Computed values

Q: What does r2SCAN give for NpP (110) (space group Fm-3m) (terminated by NpP over NpP)?
A: The specific surface energy is 1.5 J/m².

Q: What does r²SCAN+rVV10 give for a self-trapped electron polaron in MgCd2Se2S (space group Cmc2_1) (remark: no self-trapped carrier was found)?
A: The E_trap is 0.00 eV.

Q: What does HSE06 give for interstitial H in CdPdF6 (space group R-3)?
A: The (1+/0) charge transition level above the VBM is 2.28 eV, the (1+/0) charge transition level below the CBM is 1.80 eV, the (0/1-) charge transition level above the VBM is 3.22 eV and the (0/1-) charge transition level below the CBM is 0.86 eV.

Q: What does r²SCAN+rVV10 give for In2SnTe (101) (space group I-42d) (terminated by a half layer of In over Te, from the bulk band edges)?
A: The ionisation energy is 4.8 eV.

Task: estimate the r²SCAN+rVV10 result for Ag2CdSiTe4 (space group I-42m).
Answer: energy above hull (E_hull) 13 meV per atom, cohesive energy Ec 2.99 eV atom⁻¹, density 5.81 g/cm3 and energy of formation including the spin-orbit interaction -0.171 eV atom⁻¹

Task: estimate the r²SCAN with HSE06 band edges result for F on O's site in BaPr2Sc2O7 (space group P42/mnm) (site 8j at 0.31 0.31 0.29, in the growth that favours it most) (remark: further charges may be stable).
Answer: formation energy at the VBM for charge state +1 -3.77 eV and formation energy at the VBM for charge state -1 5.62 eV

Q: What does r²SCAN with HSE06 band edges give for N replacing O in Ba2Ti4O9F2 (space group C2/m) (site 4i at 0.35 0 0.44)?
A: The free-to-bound emission linewidth at room temperature (electron capture in charge state 0) is 0.70 eV.

Task: estimate the r²SCAN with HSE06 band edges result for F replacing O in KAgO (space group I4/mmm).
Answer: photoluminescence linewidth at room temperature for recombination of a valence-band hole with the defect in charge state 0 0.50 eV

Task: estimate the HSE06 result for the (100) surface plane of Ag2VO(P2O7) (space group P2_1/c) (terminated by O (out of AgO) over Ag (out of AgO) and OP, from the bulk band edges).
Answer: conduction band minimum below the vacuum level 4.3 eV

Q: What does r²SCAN with HSE06 band edges give for Al replacing Mg in columbite-type MgNb2O6 (remark: further charges may be stable)?
A: The zero-phonon line energy E_ZPL for capture of a hole by the defect with charge 0 is 4.29 eV, the relaxation energy for hole capture in charge state 0 is 0.89 eV, the average phonon energy for hole capture in charge state 0 is 80 meV, the lower-bound estimate of the Huang–Rhys parameter S for hole trapping in charge state 0 is 11.2, the crossing-point barrier for nonradiative multiphonon hole capture by the center in charge state 0 is 3.25 eV and the PL peak position for radiative hole capture by the 0 charge state is 3.40 eV.

Task: estimate the r2SCAN result for the (100) surface of KNH2SO3 (space group Pbcm) (ending in O over S, from the bulk band edges).
Answer: ionisation energy 8.2 eV

Q: What does r²SCAN with HSE06 band edges give for Mg replacing Al in Sr6Y2Al4O15 (space group C2) (site 4c at 0.19 0.05 0.76)?
A: The (0/1-) charge transition level above the VBM is 1.33 eV and the (0/1-) charge transition level below the CBM is 4.39 eV.